First-principles data

Compound, Symmetry, Case, Method, Remark, Result
Cu3Pt(110), Pmmm, 4.3-Å-thick slab, PBE, -, mean nearest-neighbor separation 2.594 Å; film thickness measured between the outermost atomic centers 2.155 Å; closest atom–atom distance 2.591 Å
SnNiAuIn(11-20), P3m1, 4.1-Å-thick slab, PBEsol, -, mean nearest-neighbor separation 2.541 Å; film thickness measured between the outermost atomic centers 2.970 Å; closest atom–atom distance 2.527 Å
CoMnAs(100), P4/nmm, 3.6-Å-thick slab, PBEsol, -, mean nearest-neighbor separation 2.396 Å; film thickness measured between the outermost atomic centers 2.372 Å; closest atom–atom distance 2.349 Å
MoTiN(110), I41md, 4.4-Å-thick slab, PBEsol, -, mean nearest-neighbor separation 1.952 Å; film thickness measured between the outermost atomic centers 2.966 Å; closest atom–atom distance 1.878 Å
ZrSnS4, P2/m, "sheet, 2 layers", PBE+D3(BJ), -, mean nearest-neighbor separation 2.554 Å; z_max − z_min of the atomic positions 8.748 Å; avg. interlayer spacing 5.794 Å
TaNi3, Pmmn, "(100) surface, 4.3 Å film", PBE, -, mean nearest-neighbor separation 2.455 Å; film thickness measured between the outermost atomic centers 2.230 Å; closest atom–atom distance 2.452 Å
ordered Mg0.5Zn0.5O(11-20), P3m1, 6.5-Å-thick slab, PBEsol, -, mean nearest-neighbor separation 1.908 Å; film thickness measured between the outermost atomic centers 4.925 Å; closest atom–atom distance 1.868 Å
Fe2SiP(010), Pmc21, 11.8-Å-thick slab, PBEsol, doubtful, mean nearest-neighbor separation 2.194 Å; film thickness measured between the outermost atomic centers 10.85 Å; closest atom–atom distance 2.113 Å
RuNiAl3, I4mm, "(100) surface, 10.7 Å film", PBEsol, -, mean nearest-neighbor separation 2.470 Å; film thickness measured between the outermost atomic centers 9.523 Å; closest atom–atom distance 2.340 Å
SnSi3CGe3(010), Cm, 7.6-Å-thick slab, PBE, -, mean nearest-neighbor separation 2.187 Å; film thickness measured between the outermost atomic centers 6.806 Å; closest atom–atom distance 1.803 Å
Ta2O5(010), Cmmm, 13.0-Å-thick slab, PBEsol, -, mean nearest-neighbor separation 1.922 Å; film thickness measured between the outermost atomic centers 10.97 Å; closest atom–atom distance 1.871 Å
MoTiN2(10-10), P-3m1, 4.9-Å-thick slab, PBEsol, -, mean nearest-neighbor separation 2.033 Å; film thickness measured between the outermost atomic centers 3.650 Å; closest atom–atom distance 1.956 Å
ilmenite-type LiNbO3, R-3, "(10-11) surface, 13.0 Å film", PBE, -, mean nearest-neighbor separation 1.903 Å; film thickness measured between the outermost atomic centers 12.32 Å; closest atom–atom distance 1.767 Å
ordered ZrTe1.5Se0.5, -, isolated sheet, PBEsol, -, mean nearest-neighbor separation 2.795 Å; z_max − z_min of the atomic positions 3.658 Å; a-axis length 7.710 Å; average bond length from Te to its 3 closest atoms 2.881 Å; average bond length from Se to its 3 closest atoms 2.677 Å
TaVC2(110), P4/mmm, 4.4-Å-thick slab, PBE, -, mean nearest-neighbor separation 2.074 Å; film thickness measured between the outermost atomic centers 2.212 Å; closest atom–atom distance 2.034 Å
FeLiP(100), P4/nmm, 9.2-Å-thick slab, PBEsol, doubtful, mean nearest-neighbor separation 2.314 Å; film thickness measured between the outermost atomic centers 7.343 Å; closest atom–atom distance 2.130 Å